First-principles data

* amorphous In-Ga-Zn oxide (In:Ga:Zn = 2:1:3), Zn atom (neighbours O at 1.96, 1.99 and 1.99 Å; H at 1.65 Å; nearest metal Zn at 2.81 Å; 1.65 Å from the defect) at an O vacancy holding two H (charge +2; as one H on metal and a hydroxyl; the missing O was bonded to 1 Ga and 3 Zn; nearest metals Zn at 1.9 Å, Zn at 2.0 Å, Zn at 2.3 Å, Ga at 3.1 Å and Zn at 3.4 Å): DFT (r2SCAN) (remark: such values missed their lab check; a learned potential made the glass; the sign means little, as η is near 1) quadrupole coupling C_Q of ⁶⁷Zn -9.4 MHz, field-gradient asymmetry η 0.98
* amorphous In-Zn oxide (In:Zn = 1:5), Zn atom (with a share of the trapped electrons; neighbours O at 2.00, 2.04 and 2.07 Å; nearest metal Zn at 2.82 Å; 1.68 Å from the defect) at an O vacancy (charge 0; the missing O was bonded to 4 Zn; nearest metals Zn at 1.7 Å, Zn at 1.8 Å, Zn at 1.9 Å, Zn at 2.1 Å and Zn at 3.2 Å): LAK on r²SCAN geometries (remark: such values missed their lab check; a learned potential made the glass; it may ionize in a larger cell; the sign means little, as η is near 1) quadrupole coupling C_Q of ⁶⁷Zn 18.8 MHz, field-gradient asymmetry η 0.85
* In-Zn-O in the amorphous phase (In:Zn at. ratio 1:3), Zn atom (bonded to 4 O at 1.90 to 2.14 Å), no defects, quench #5: r²SCAN with semicore states (remark: such values missed their lab check; a learned potential made the glass) quadrupole coupling C_Q of ⁶⁷Zn 38.4 MHz
* Ga-Zn-O in the amorphous phase (Ga:Zn at. ratio 1:5), Zn atom (bonded to 4 O; to 5 O without the defect; 2.44 Å from the defect) at interstitial H (charge -1; as H on metal; nearest metals Zn at 1.6 Å, Zn at 1.7 Å, Zn at 2.4 Å, Zn at 2.4 Å and Zn at 3.0 Å): HSE06 on r²SCAN geometries (remark: such values missed their lab check; a learned potential made the glass; usually not the lowest form at this charge) quadrupole coupling C_Q of ⁶⁷Zn 26.7 MHz
* In-Zn-O in the amorphous phase (In:Zn at. ratio 1:2), Zn atom (bonded to 5 O; to 4 O without the defect; 2.31 Å from the defect) at an O vacancy (charge +2; the missing O was bonded to 1 In and 3 Zn; nearest metals Zn at 1.9 Å, Zn at 2.3 Å, In at 2.3 Å, Zn at 2.6 Å and Zn at 2.9 Å): DFT (r2SCAN) (remark: such values missed their lab check; a learned potential made the glass) quadrupole coupling C_Q of ⁶⁷Zn -25.5 MHz, field-gradient asymmetry η 0.73
* Ga-Zn-O in the amorphous phase (Ga:Zn at. ratio 1:1), Zn atom (bonded to 4 O; 2.39 Å from the defect) at interstitial H (charge +1; as a hydroxyl; nearest metals Zn at 2.4 Å, Ga at 2.4 Å, Zn at 2.4 Å, Ga at 2.6 Å and Zn at 3.0 Å): DFT (r2SCAN) (remark: such values missed their lab check; a learned potential made the glass; the sign means little, as η is near 1) quadrupole coupling C_Q of ⁶⁷Zn -21.5 MHz, field-gradient asymmetry η 0.92
* amorphous In-Ga-Zn oxide (In:Ga:Zn = 1:3:6), Zn atom (bonded to 4 O; 3.47 Å from the defect) at interstitial H (charge -1; as a hydroxyl; nearest metals Zn at 2.5 Å, Ga at 2.5 Å, Zn at 2.5 Å, Ga at 2.7 Å and Zn at 3.0 Å): HSE06 on r²SCAN geometries (remark: such values missed their lab check; a learned potential made the glass; metals trap two of the electrons, and in HSE06 such forms are almost never as stable as charge +1; includes a lasting rearrangement of the glass) quadrupole coupling C_Q of ⁶⁷Zn 28.3 MHz
* Ga-Zn-O in the amorphous phase (Ga:Zn at. ratio 1:2), Zn atom (bonded to 4 O; 3.74 Å from the defect) at interstitial H (charge -1; as H on metal; nearest metals Zn at 1.7 Å, Zn at 1.8 Å, Zn at 1.9 Å, Zn at 2.6 Å and Zn at 3.3 Å): DFT (r2SCAN) (remark: such values missed their lab check; a learned potential made the glass; usually not the lowest form at this charge; the sign means little, as η is near 1) quadrupole coupling C_Q of ⁶⁷Zn -17.5 MHz, field-gradient asymmetry η 0.92
* In-Ga-Zn oxide (amorphous, 5:1:6 metal atomic ratio), Zn atom (bonded to 4 O at 1.96 to 2.12 Å), no defects, quench #6: LAK on r²SCAN geometries (remark: such values missed their lab check; a learned potential made the glass) quadrupole coupling C_Q of ⁶⁷Zn 17.4 MHz
* Ga-Zn-O in the amorphous phase (Ga:Zn at. ratio 2:1), Zn atom (bonded to 4 O at 1.93 to 2.05 Å), no defects, quench #6: LAK on r²SCAN geometries (remark: such values missed their lab check; a learned potential made the glass) quadrupole coupling C_Q of ⁶⁷Zn 32.5 MHz